Calculated properties

| compound | symmetry | system | method | remark | result |
|---|---|---|---|---|---|
| NH2/NH-terminated amorphous Si3N4 (4.3 NH2/nm², 4.3 NH/nm²) | - | reaction N-H* + HfCp2Cl2 → N-Hf(C5H5)2Cl* + HCl (HfCp2Cl2 = dichlorobis(cyclopentadienyl)hafnium) at a full inhibitor layer of acetic acid (bound by AcOH + NH2* → C2H3O2* + NH3; 4.3 per nm²), 1.16 nm² cell | rev-vdW-DF2//r2SCAN+rVV10 | not checked against measurements; a spectator ligand has slipped on or left its metal; its edge-sharing tetrahedra may be unusually reactive; one patch of a glass that a learned potential made; the slab has a lower form | ΔE_rxn (separated reactants → adsorbed products) 2.71 eV |
| Si(111) surface whose outermost atoms are each bonded to one terminal H | - | ordered monolayer of the alkene C10H20 (Si-H* + R-CH=CH2 → Si-CH2CH2R*, R = octyl) | optB88-vdW on rev-vdW-DF2 geometries | not checked against measurements; a small difference, which magnifies errors | reaction energy per additional molecule as coverage goes from 3.13 to 3.91 nm⁻² (negative if favourable) -2.8 eV; reaction energy per additional molecule as coverage goes from 3.91 to 5.21 nm⁻² (negative if favourable) 0.0 eV |
| Dy2 O3 | #206 | Si_O defect | G₀W₀@r2SCAN + r2SCAN relaxation energies | an unsure finite-size correction; a charge may not be stable; the host's gap may be too narrow; not converged with the cell's size; not checked against measurements; 4f levels left out | trap level Et − Ev (+6/+5) 2.26 eV |
| dissociative (e,2e) reaction of gas-phase WO2Cl leading to neutral WO2 and the Cl⁺ ion | - | - | CCSD(T)//ωB97X-D3(BJ) | not checked against measurements; some of this molecule's thresholds have a large triples correction | Eth (thermochemical, 0 K) 17.66 eV |
| gaseous SiH2(PH3) | - | - | PBE0-D3(BJ) | - | r(Si-H) between the central atom and the ligand 1.526 angstrom; r(Si-P) between the central atom and the ligand 2.290 angstrom; intrinsic atomic orbital charge on the central Si -0.14 e; Bader charge of the central Si atom 1.35 e |
| amorphous mixed oxide of indium, gallium and zinc in the atomic proportions 10:1:1 | - | O atom (bonded to 4 In; 2.88 Å from the defect) at an O vacancy holding one H (charge -1; as H on metal; the missing O was bonded to 4 In; nearest metals In at 2.2 Å, In at 2.2 Å, In at 2.2 Å, In at 2.3 Å and In at 3.6 Å) | HSE06 on r2SCAN geometries | such values missed their lab check; a learned potential made the glass; it may ionize in a larger cell; metals trap two of the electrons, and in HSE06 such forms are almost never as stable as charge +1 | ¹⁷O NMR quadrupolar coupling parameter C_Q -0.69 MHz |
| 4H-SiC | P63mc | N on C's site next to a vacancy of Si, 4H polytype, charge 0, spin 3/2, on the hexagonal site of C and the quasi-cubic site of Si, about Cs symmetry, nucleus: C with 4 Si at 1.88 to 1.91 Å, 2.92 Å from the atom with the most spin, mean of 2 alike | r2SCAN on HSE06 geometries | a state with opposed spins is lower; not HSE06's ground state; in a test radical the isotropic part was over 25% off the all-electron value | A_iso(¹³C) 7.89 MHz; axial component b of the carbon-13 hyperfine tensor (A∥ = a + 2b) 1.71 MHz |
| bare, unpassivated amorphous InGaZnO4 | - | Si atom (bonded to N and 3 C) of intact adsorbed SiMe3(NMe2), coverage 0.86 per nm² | r2SCAN ΔSCF on r2SCAN+rVV10 geometries | its lab check passed, but had no case like this; one small patch, and a learned potential made the glass | silicon 2p3/2 ionisation energy referred to the adsorbate-free surface's vacuum level after calibration against a single measured line 106.74 eV |
| gaseous WCl6 | - | 10 Pa in 100 Pa of N2 | unimolecular rate theory on ωB97M-V//PBE0-D3(BJ) | this method missed its lab check on main-group rates; spin-orbit coupling is treated only roughly | log₁₀ k_uni,tot (s⁻¹), upper bound for one-step decomposition at T = 100 °C -7.5; log₁₀ k_uni,tot (s⁻¹), upper bound for one-step decomposition at T = 200 °C -2.4; log₁₀ k_uni,tot (s⁻¹), upper bound for one-step decomposition at T = 300 °C 0.5; log₁₀ k_uni,tot (s⁻¹), upper bound for one-step decomposition at T = 400 °C 2.3; temperature at which the maximum estimate of the total one-step unimolecular dissociation rate reaches 0.01 s⁻¹ 210 °C |
| amorphous SiO2 with 4.1 Si-CH3 per nm² | - | C atom (in a molecule with no bond to the surface; bonded to N and 2 C) of intact adsorbed aniline, coverage 0.69 per nm² | HSE06 ΔSCF on r2SCAN+rVV10 geometries | its lab check passed, but had no case like this; one small patch, and a learned potential made the glass | carbon 1s ionisation energy referred to the adsorbate-free surface's vacuum level after calibration against a single measured line 290.16 eV |
| rutile TiO2 | - | H_i-H_i pair, charge +2, C1 symmetry, local vibrational mode: the highest of 4, mainly a stretch of O-H | RPBE at r2SCAN's lattice | the perfect host has unstable modes in r2SCAN | ν_harm 3429 cm-1 |
| amorphous In-Ga-Zn oxide (In:Ga:Zn = 4:2:3) | - | In atom (with a share of the trapped electrons; neighbours O at 2.10, 2.18, 2.21 and 2.37 Å; nearest metal Ga at 3.13 Å; 1.67 Å from the defect) at an O vacancy (charge 0; the missing O was bonded to 2 In, 1 Ga and 1 Zn; nearest metals In at 1.7 Å, Zn at 1.9 Å, In at 2.5 Å, Ga at 2.6 Å and Zn at 3.5 Å) | HSE06 on r2SCAN geometries | such values missed their lab check, which had only other elements; a learned potential made the glass; it may ionize in a larger cell | quadrupole coupling constant C_Q of ¹¹⁵In -236 MHz; electric field gradient asymmetry parameter 0.81 |
| SiI4 on the Ru(0001) surface covered by one monolayer of H occupying fcc threefold hollows | - | coverage 0.99 per nm², intact | vdW-DF2 | not checked against measurements; at best metastable, as a reacted form is lower in r2SCAN+rVV10 | adsorption energy (negative if bound) -0.54 eV |
| gas-phase dissociation BCl2(OtBu) → BCl2 + OtBu | - | - | ωB97M-V//ωB97X-D3(BJ) | not checked against measurements | dissociation energy at 0 K 5.89 eV |
| the gas-phase dissociative electron attachment e⁻ + InBr3(thf) → InBr3⁻ + THF | - | thf: tetrahydrofuran | PBE0-D3(BJ)//ωB97X-D3(BJ) | not checked against measurements | Eth (thermochemical, 0 K) -1.41 eV |
| tetragonal (P42/nmc) Hf0.5Zr0.5O2:Mg with Mg at a cation-site fraction of 3.12% and compensating V_O at an O-site fraction of 1.56% | - | clamped to the polar phase's (001) plane at +1% biaxial strain, in its own lowest orientation, one quasi-random Zr16Hf15MgO63 cell | LDA | not checked against measurements; the tetragonal cell is distorted, and is tetragonal only on average | average ion-clamped dielectric constant ε∞ 5.25 |
| Si–Sn bond cleavage in SiH2(OH)-SnH3 (a cluster model of SiGeSn) by OH⁻ in aqueous solution | - | 3 further explicit waters, etchant at 1 mol/L, associative path | ωB97M-V/C-PCM//B3LYP-D4 | this method missed its lab check; the change with temperature is unreliable | log10 k (Eyring, per bond, k in s⁻¹, 80 °C, 1 M etchant) 5.3 |
| vapor-phase NH3 addition to MoO2Cl2 producing MoO(NH2)(OH)Cl2 | - | - | transition-state theory with Eckart tunneling on CCSD(T)//ωB97X-D3(BJ) | not checked against measurements; may be far slower at low pressure; its basis overbinds saddles with such heavy atoms, so the barrier is probably too low | base-10 logarithm of the limiting high-pressure rate constant k∞ in cm³ molecule⁻¹ s⁻¹ at 100 °C -28.5; base-10 logarithm of the limiting high-pressure rate constant k∞ in cm³ molecule⁻¹ s⁻¹ at 200 °C -25.4; base-10 logarithm of the limiting high-pressure rate constant k∞ in cm³ molecule⁻¹ s⁻¹ at 300 °C -23.3; base-10 logarithm of the limiting high-pressure rate constant k∞ in cm³ molecule⁻¹ s⁻¹ at 400 °C -21.8 |
| Cu2O(100) with 5.6 bridging OH per nm² (a model of copper's native oxide) | - | reaction O-H* + HfCl4 → O-HfCl3* + HCl at a full inhibitor layer of 3-hexyne (bound by hexyne + H* → C6H11*; 2.8 per nm²), less one molecule per cell,, 1.43 nm² cell | r2SCAN+rVV10 | not checked against measurements; other bonds change too | ΔE_rxn (separated reactants → adsorbed products) -1.31 eV; reaction energy from the separated reactants to the separated products -1.12 eV |
| first transition state in the aqueous cleavage of the Si-N bond of Si(OH)3-N(SiH3)2 (a cluster model of silicon nitride) by water (helped by NH4⁺) | - | 3 further explicit waters, etchant at 1 mol/L, associative path; at this point: Si-O forms and H transfer | B3LYP-D4/C-PCM | - | silicon–nitrogen separation along the bond to the leaving group 1.970 angstrom; imaginary frequency (absolute value) 742 cm-1; length of the partially formed Si-O bond 2.014 angstrom; bond angle between the attacking and departing groups 176 ° |
| baddeleyite-type (P21/c) ZrO2 with Al substituting 6.25% of the cations, dopant-compensating vacancies on 1.56% of the O sites and additional uncompensated vacancies on 3.12% of the O sites | - | stress-free, one quasi-random Zr30Al2O61 cell | r2SCAN | not checked against measurements | shortest pseudocubic lattice parameter 5.144 angstrom; second-longest pseudocubic lattice parameter 5.184 angstrom; largest of the three pseudocubic cell lengths 5.311 angstrom |
| AlF2I adsorbed on Al-terminated Al3Ti(110) | - | - | optB88-vdW//rev-vdW-DF2 | the same calculation in rev-vdW-DF2 missed its lab check | adsorption energy E_ads (negative = bound) -2.30 eV; formation energy relative to Al(s), HF(g), HI(g) and H2(g) -5.98 eV |
| electron-induced dipolar dissociation (DD) of an isolated Sn(NH2) molecule into Sn⁺ and [NH2]⁻ | - | - | r2SCAN-D4//ωB97X-D3(BJ) | not checked against measurements | Eth (thermochemical, 0 K) 9.69 eV |
| the gas-phase reaction Ge(vinyl)4 → GeH(vinyl)3 + C2H2 | - | - | ωB97M(2)//PBE0-D3(BJ) | not checked against measurements; a lower saddle may have been missed | enthalpy of activation at 298 K (one step) 370.0 kJ mol⁻¹ |